Computed values

Y4C3 (#220) by r²SCAN → V/N 17.5 Å³ per atom